ωB97M-V without VV10//ωB97X-D3(BJ) run on gaseous Ru(EtCp)(CO)2, name: dicarbonyl(ethylcyclopentadienyl)ruthenium (remark: not checked against measurements) finished: mean static electronic polarisability = 21.0 Å^3